DFT results

compound, space group, theory, result
SnCrO4, "C2/m, #12", r2SCAN+U, ratio of bulk to shear moduli (K/G) 2.01; longitudinal sound velocity v_L 7.69 km/s; shear-wave speed c_s 4.20 km/s; average sound speed v_avg 4.69 km/s; Debye temperature θ_D 630 K; minimum phonon thermal conductivity 1.8 W/(m·K)
AsS2, C2, GW (G₀W₀@r2SCAN), calculated E_gap 2.7 eV